Simulation summary

Q: What does DFT (r2SCAN) give for Be$_{16}$CoFePd$_{14}$ (Fm-3m, No. 225)?
A: The shear modulus is 96.5 GPa and the elastic modulus (E) is 248 GPa.

Task: estimate the DFT (r2SCAN) result for In$_{5}$S$_{8}$Tl (C2/m, No. 12).
Answer: shear modulus 18 GPa and elastic modulus (E) 47 GPa

Q: What does DFT (r2SCAN) give for Ti2Si (I4/mcm)?
A: The shear modulus is 109 GPa and the elastic modulus (E) is 263 GPa.

Q: What does DFT (r2SCAN) give for Nd2ZnIrO6 (P21/c)?
A: The shear modulus is 54 GPa and the elastic modulus (E) is 148 GPa.

Q: What does DFT (r2SCAN) give for Ba2BiInO6 (Fm-3m)?
A: The shear modulus is 80 GPa and the elastic modulus (E) is 200 GPa.

Q: What does r2SCAN+U give for lammerite (Cu3(AsO4)2) (P21/c)?
A: The shear modulus is 51 GPa and the elastic modulus (E) is 133 GPa.

Q: What does DFT (r2SCAN) give for BeO$_{3}$Si (R-3c, No. 167)?
A: The shear modulus is 206 GPa and the elastic modulus (E) is 502 GPa.

Q: What does DFT (r2SCAN) give for Ca$_{2}$N$_{2}$Ni (I4/mmm, No. 139)?
A: The shear modulus is 54 GPa and the elastic modulus (E) is 135 GPa.

Q: What does r2SCAN+rVV10 give for SbSnTe (R-3m, No. 166)?
A: The shear modulus is 10 GPa and the elastic modulus (E) is 25 GPa.

Q: What does r2SCAN+U give for FeInMoO6 (P21)?
A: The shear modulus is 42 GPa and the elastic modulus (E) is 109 GPa.

Task: estimate the DFT (r2SCAN) result for Sc7Zr2S11 (P-1).
Answer: shear modulus 60 GPa and elastic modulus (E) 148 GPa

Task: estimate the DFT (r2SCAN) result for Be$_{4}$N$_{4}$Si (Pmm2, No. 25).
Answer: shear modulus 199 GPa and elastic modulus (E) 465 GPa

Task: estimate the DFT (r2SCAN) result for Be$_{2}$F$_{4}$Li$_{3}$O$_{4}$P (P-4, No. 81).
Answer: shear modulus 34 GPa and elastic modulus (E) 86 GPa

Q: What does DFT (PBEsol) give for Co$_{2}$Ga$_{4}$Li$_{3}$Pt$_{7}$ (P4/nmm, No. 129)?
A: The shear modulus is 70 GPa and the elastic modulus (E) is 187 GPa.

Q: What does DFT (r2SCAN) give for FePtSi (Pnma)?
A: The shear modulus is 59 GPa and the elastic modulus (E) is 157 GPa.

Q: What does DFT (r2SCAN) give for InOs$_{2}$Ta (Fm-3m, No. 225)?
A: The shear modulus is 136 GPa and the elastic modulus (E) is 349 GPa.

Q: What does DFT (r2SCAN) give for FeMnNaO$_{5}$ (Cmc2$_{1}$, No. 36)?
A: The shear modulus is 52 GPa and the elastic modulus (E) is 128 GPa.

Q: What does r2SCAN+rVV10 give for In$_{4}$Sb$_{2}$SeSn (I-42m, No. 121)?
A: The shear modulus is 20 GPa and the elastic modulus (E) is 51 GPa.

Task: estimate the DFT (r2SCAN) result for Fe6Co2Rh3Ga (P2/m).
Answer: shear modulus 99 GPa and elastic modulus (E) 256 GPa

Task: estimate the r2SCAN+rVV10 result for CdSb$_{2}$SnTeZn (P3m1, No. 156).
Answer: shear modulus 19 GPa and elastic modulus (E) 51 GPa

Task: estimate the DFT (r2SCAN) result for Mn$_{3}$Nb$_{2}$Si (P6$_{3}$/mmc, No. 194).
Answer: shear modulus 113 GPa and elastic modulus (E) 279 GPa

Q: What does DFT (r2SCAN) give for Co3Ni4 (I4/mmm)?
A: The shear modulus is 96 GPa and the elastic modulus (E) is 251 GPa.

Task: estimate the DFT (r2SCAN) result for Fe$_{2}$PdSi$_{2}$ (C2/m, No. 12).
Answer: shear modulus 62 GPa and elastic modulus (E) 161 GPa

Task: estimate the DFT (r2SCAN) result for Co$_{3}$Cu$_{5}$ (P4/mmm, No. 123).
Answer: shear modulus 73 GPa and elastic modulus (E) 192 GPa

Task: estimate the DFT (r2SCAN) result for CoFeSnTi (F-43m, No. 216).
Answer: shear modulus 93 GPa and elastic modulus (E) 231 GPa

Task: estimate the DFT (r2SCAN) result for Mn$_{2}$Ni (Immm, No. 71).
Answer: shear modulus 53 GPa and elastic modulus (E) 137 GPa

Q: What does DFT (r2SCAN) give for Mn$_{13}$N$_{24}$Si$_{11}$ (P-4, No. 81)?
A: The shear modulus is 92 GPa and the elastic modulus (E) is 237 GPa.

Q: What does r2SCAN+D4 give for TaNbW2S8 (Pmm2)?
A: The shear modulus is 33 GPa and the elastic modulus (E) is 83 GPa.

Q: What does DFT (r2SCAN) give for CdPt$_{4}$Th$_{5}$ (P4/m, No. 83)?
A: The shear modulus is 23 GPa and the elastic modulus (E) is 66 GPa.

Task: estimate the DFT (r2SCAN) result for S$_{6}$ScTm$_{3}$ (C2/m, No. 12).
Answer: shear modulus 39 GPa and elastic modulus (E) 96 GPa

Q: What does DFT (PBEsol) give for CFe$_{2}$SiY (Cmcm, No. 63)?
A: The shear modulus is 99 GPa and the elastic modulus (E) is 254 GPa.

Task: estimate the DFT (r2SCAN) result for Bi$_{2}$CsMgMn (P4$_{2}$/mmc, No. 131).
Answer: shear modulus 12 GPa and elastic modulus (E) 29 GPa